First-principles data

crystal  space group  system  theory  remark  result  observed
Ge2VPS5  P3m1  -  rVV10  -  E_form -0.41 eV/atom  -
intermetallic Ti5Mn2Co21  P-3m1  -  DFT (PBE)  -  maximum local spin moment 1.810 μ_B  -
Cs2SnI6  Fm-3m  -  r2SCAN meta-GGA  -  calculated bandgap energy 0.46 eV  -
intermetallic RuPdZnPb  P4mm  -  DFT (PBE)  -  cell volume per atom 17.1 Å3/atom  -
NbWAsP3  Cm  P = 8 GPa  DFT (PBEsol)  -  a 8.696 Å; b-axis lattice constant 3.158 Å; unit-cell parameter c 7.462 Å; density ρ 8.266 g/cm³; mean nearest-neighbour (NN) spacing 2.407 Å; minimum first-shell coordination distance d_min of W 2.447 Å  -
intermetallic Ir2RhNiAl4  P4mm  (001)-plane biaxial strain: +1.5%  r²SCAN+rVV10  -  electronic density of states near the Fermi level (within about 0.2 eV) 0.314 states/eV per atom  -
Al2NP  P-6m2  -  PET-OMat-S (machine-learned potential)  doubtful: it includes the strain energy of another functional's geometry  E_form 0.13 eV/atom  -
tungsten(VI) oxide  Pm-3m  (001)-plane biaxial strain: +1%  HSE06 hybrid DFT  -  calculated bandgap energy 1.51 eV  unstrained WO3 (phase not stated): band gap = 2.7 eV (indirect, approximate)